According to N12, La3ZnIn2 (10-10) (P-3m1) (film thickness 9.4 Å) has a work function φ of 2.77 eV.
At the MACE-MPA-0 (machine-learned potential) level, a 2D sheet of Sn2GeS3 shows a mixing energy relative to isostructural GeS and SnS sheets of -0.071 meV atom⁻¹.